Calculated properties

Within r2SCAN+rVV10, the etch step CH2F2(g) → CH2F (on 1 O) + F (on 2 Ga), with the surface's O-Ga formed (CH2F2 breaking its C-F bond) on bare β-Ga2O3(010) (1.37 nm² cell) (remark: the surface is metastable, as it has a lower form) is found to have an E_HOMO (slab, before reaction, vs. vacuum) of -6.44 eV, a slab conduction band minimum (CBM) including surface states, relative to vacuum, before reaction of -4.57 eV and a Δμ_⊥ per cell (initial surface → TS, outward positive) of 0.03 e Å.